Calculated properties

When an O atom (of a hydroxyl; neighbours Zn at 1.98 Å (which has 4 O), Zn at 1.99 Å (5 O), In at 2.13 Å (5 O); H at 1.030 Å; 1.03 Å from the defect) at interstitial H (charge +1; as a hydroxyl; nearest metals Zn at 2.4 Å, Zn at 2.5 Å, Zn at 2.6 Å, Ga at 2.6 Å and In at 2.6 Å) in amorphous InGaZnO4 (cooled at 270 K/ps) (1 eV broadening, energy scale calibrated to ZnO's measured peak) is calculated with r2SCAN with half a core hole (remark: not checked against measurements; a learned potential made the glass), the O K-edge absorption cross section at the 1st of 2 peaks is 0.68 Mb and the absolute height of the 2nd of 2 peaks in the oxygen K-edge absorption spectrum is 1.66 Mb.